Calculated properties

crystal, symmetry, system, functional, remark, σn(T = 300 K) for direct multiphonon capture of an electron at a defect of charge 0 [cm²], σn(T = 150 K) for direct multiphonon capture of an electron at a defect of charge 0 [cm²], σn(T = 450 K) for direct multiphonon capture of an electron at a defect of charge 0 [cm²], "electron capture coefficient Cn at 300 K by direct multiphonon capture, initial charge state 0 [cm³/s]", "Eσ for electron capture near 300 K, initial charge state q = 0 [eV]"
3C-SiC, F-43m, "interstitial H, net spin 1 μB at charge 0 and 0 μB at charge -1, in a metastable form at charge 0", HSE06 + one-dimensional multiphonon theory, "one charge is never the lowest (negative U); such values missed their lab check badly, and real capture can be far faster", 5.4e-16, 5.6e-16, 7e-16, 1.1e-08, 0.01